First-principles data

PdRhIn2 [Fm-3m] | r²SCAN | electronic density of states near the Fermi level (within about 0.2 eV) 0.500 states/eV per atom | average Fermi velocity 7.029 10⁵ m/s | ħω_p (directional average) 6.691 eV | (ρλ)_avg over directions 8.902 10⁻¹⁶ Ω m²
VOsPt2 [P4/mmm] | r2SCAN+rVV10 | electronic density of states near the Fermi level (within about 0.2 eV) 0.661 states/eV per atom | average Fermi velocity 4.827 10⁵ m/s | DOS spin polarization near E_F 33.62 % | highest spin moment of any atom 1.033 μ_B
Al3 Ti1 [P4/mmm, No. 123] | HISS | electronic density of states near the Fermi level (within about 0.2 eV) 0.597 states/eV per atom | average Fermi velocity 4.532 10⁵ m/s
Cd4SnSe5 [I4/mmm], -2% uniaxial strain along [110] | HSE | electronic density of states near the Fermi level (within about 0.2 eV) 0.109 states/eV per atom | strain-induced change in total energy 2.853 meV per atom | σ_uniaxial (tensile > 0) -1.974 GPa
MoTi2Al [Fm-3m], on the lattice of MoMn2Al | r2SCAN+SOC | electronic density of states near the Fermi level (within about 0.2 eV) 0.644 states/eV per atom
ordered Si₀.₅Ge₀.₃Sn₀.₂ [R3m, No. 160], at a pressure of 1 GPa | r²SCAN | electronic density of states near the Fermi level (within about 0.2 eV) 0.047 states/eV per atom
Ge1 Pd2 Y2 [Immm, No. 71] | HSE | electronic density of states near the Fermi level (within about 0.2 eV) 0.410 states/eV per atom
Hf1 In1 Mg2 Rh4 [P4/mmm, No. 123] | SCAN+rVV10 (remark: doubtful: the average over energy may be far from the value at the Fermi level itself, and can even change the other way) | electronic density of states near the Fermi level (within about 0.2 eV) 0.201 states/eV per atom
Zr2VRh [P4/mmm] | r²SCAN | electronic density of states near the Fermi level (within about 0.2 eV) 1.083 states/eV per atom | average Fermi velocity 3.180 10⁵ m/s
Ga1 Ni4 Ti1 [Cmmm, No. 65], same cell size and shape as ScNi₄Ga | LDA | electronic density of states near the Fermi level (within about 0.2 eV) 0.840 states/eV per atom
Au2 Ga2 Mg1 Y1 [P3̄m1, No. 164] | vdW-DF3-opt2 | electronic density of states near the Fermi level (within about 0.2 eV) 0.455 states/eV per atom
Pt8 Sn1 [I4/mmm, No. 139] | PBEsol+SOC | electronic density of states near the Fermi level (within about 0.2 eV) 0.980 states/eV per atom
Al4 Fe1 Pd3 [P4/mmm, No. 123] | GGA-PBEsol | electronic density of states near the Fermi level (within about 0.2 eV) 0.373 states/eV per atom | isotropic shear modulus μ (Hill approximation) 77.79 GPa | VRH Young's modulus 203.5 GPa | single-crystal elastic constant C11 252.6 GPa | single-crystal elastic constant C12 133.2 GPa | single-crystal elastic constant C13 144.9 GPa
Ba2Zn2SiAl [P-6m2], on the lattice of Ba2Zn2SiSn | HSE | electronic density of states near the Fermi level (within about 0.2 eV) 0.524 states/eV per atom
Ag1 Cu1 Hf1 In1 [F4̄3m, No. 216] | HSE | electronic density of states near the Fermi level (within about 0.2 eV) 0.319 states/eV per atom | average Fermi velocity 7.627 10⁵ m/s
Pb1 Ta1 Ti2 [P4/mmm, No. 123] | TPSS | electronic density of states near the Fermi level (within about 0.2 eV) 0.692 states/eV per atom | average Fermi velocity 3.595 10⁵ m/s